AgAl5O8 (space group F-43m, No. 216), (110) surface | r²SCAN+rVV10 | surface energy σ: 1.21 J/m²